Computed values

Task: estimate the v2-sregTM result for trigonal Al3CuCo2 (P3m1).
Answer: density of states within about 0.2 eV of the Fermi level 0.594 states/eV per atom, spin polarisation near the Fermi level -47.16 % and largest spin moment on one atom 1.836 μB

Q: What does HSE06+D3(BJ) give for triclinic C10H8BI2N2 (P-1)?
A: The calculated band gap is 0.00 eV.

Q: What does LDA give for tetragonal Co4TaSc3 (P4/mmm) (biaxially strained by +2% in the (001) plane)?
A: The density of states within about 0.2 eV of the Fermi level is 0.983 states/eV per atom.

Task: estimate the r2SCAN result for tetragonal InMnTi2 (P4/mmm) (external pressure of 4 GPa).
Answer: density of states within about 0.2 eV of the Fermi level 0.390 states/eV per atom and mean Fermi velocity 2.618 10⁵ m/s

Task: estimate the PET-OMat-S+D3(BJ) (machine-learned potential) result for In4AlN5 (Cm).
Answer: energy of formation -0.31 eV/atom

Task: estimate the MACE-MPA-0 (machine-learned potential) result for Mn5Al3 (I4/mcm).
Answer: lowest optical phonon at the zone centre (negative if imaginary) -80.04 cm⁻¹

Q: What does r2SCAN give for tetragonal PdTa2Si2 (P4/mbm)?
A: The volume is 15.0 Å³/atom.

Task: estimate the HSE12 result for cubic BiBaS3 (Pm-3m).
Answer: density of states within about 0.2 eV of the Fermi level 0.174 states/eV per atom, shear modulus (Hill average) 30.38 GPa, Young's modulus (Hill average) 77.66 GPa, elastic constant C11 114.1 GPa, elastic constant C12 30.42 GPa and elastic constant C44 24.47 GPa

Task: estimate the r2SCAN result for trigonal CoNaRb2H6 (P-3m1) (applied [0001]–[1-100] shear of +3.6%).
Answer: onset of strong absorption (10 per μm) 4.310 eV, reflectance at 589 nm 8.334 %, refractive index at 589 nm 1.812, extinction coefficient at 589 nm 0.000, refractive index at 193 nm 1.230 and extinction coefficient at 193 nm 0.607

Task: estimate the HSE06 result for orthorhombic Tl6Co5Mn (Cmmm) ((001) biaxial strain, ε∥ = +2%, ε⊥ = 0).
Answer: density of states within about 0.4 eV of the Fermi level 0.364 states/eV per atom, spin polarisation near the Fermi level -12.04 %, largest spin moment on one atom 4.669 μB, energy relative to the unstrained cell 5.894 meV/atom and mean in-plane stress, positive in tension 1.765 GPa

Task: estimate the TPSS result for monoclinic TiHf2SiO8 (P2/m) (remark: doubtful: it includes the strain energy of another functional's geometry).
Answer: energy of formation -3.14 eV/atom

Q: What does HSE06+BSE give for trigonal Sn2PbSrK2O7 (P3)?
A: The binding energy of the lowest direct exciton is 1.083 eV, the energy of the lowest bright exciton is 3.306 eV, the onset of strong absorption (10 per μm) is 3.215 eV, the reflectance at 589 nm is 11.74 % and the refractive index at 589 nm is 2.042.